{"formula": "monoclinic BiSbSe3", "sg": "Cc", "case": "biaxial ε_∥ = +2%, (100) plane", "xc": "PBE", "longest center-to-vertex distance in the Sb coordination polyhedron [Å]": 2.747, "ε_zz (z normal to the (100) plane) [%]": -1.760}
{"formula": "β-SbO2", "sg": "C2/c", "case": "+1.6% uniaxial strain along [001]", "xc": "PBEsol", "longest center-to-vertex distance in the Sb coordination polyhedron [Å]": 2.223, "mean transverse strain ε_trans [%]": -0.188}
{"formula": "monoclinic Tl2BiSbTe4", "sg": "C2/m", "case": "+0.75% uniaxial strain parallel to [100]", "xc": "PBE", "longest center-to-vertex distance in the Sb coordination polyhedron [Å]": 3.115, "mean transverse strain ε_trans [%]": -0.204}
{"formula": "monoclinic In3PAsSb", "sg": "Cm", "case": "biaxial ε_∥ = +1.2%, (100) plane", "xc": "PBEsol", "longest center-to-vertex distance in the Sb coordination polyhedron [Å]": 2.812, "ε_zz (z normal to the (100) plane) [%]": -0.814}
{"formula": "Pt2GaSb", "sg": "Pmn21", "xc": "PBEsol", "longest center-to-vertex distance in the Sb coordination polyhedron [Å]": 2.811}
{"formula": "orthorhombic Ga3AlSb3As", "sg": "Amm2", "case": "biaxial ε_∥ = +2.4%, (001) plane", "xc": "PBE", "longest center-to-vertex distance in the Sb coordination polyhedron [Å]": 2.732, "ε_zz (z normal to the (001) plane) [%]": -2.206}
{"formula": "orthorhombic Al3AsSb2", "sg": "Imm2", "case": "biaxial ε_∥ = -3%, (001) plane", "xc": "PBE", "longest center-to-vertex distance in the Sb coordination polyhedron [Å]": 2.665, "ε_zz (z normal to the (001) plane) [%]": 2.784}
{"formula": "monoclinic InGaAsSb", "sg": "Cm", "case": "biaxial ε_∥ = +2%, (010) plane", "xc": "PBE", "longest center-to-vertex distance in the Sb coordination polyhedron [Å]": 2.907, "ε_zz (z normal to the (010) plane) [%]": -1.105}